Simulation summary

formula & method & remark & result \\
\hline
Cu(100) with one in four surface atoms substituted by Ni & r2SCAN+rVV10 & the added element's arrangement is assumed & εd − EF of surface-layer Cu -2.42 eV; εd − EF of surface-layer Ni -1.01 eV \\
Rh(111) with one in four surface atoms substituted by Cu & PBEsol & the added element's arrangement is assumed & εd − EF of surface-layer Cu -2.19 eV; εd − EF of surface-layer Rh -1.72 eV \\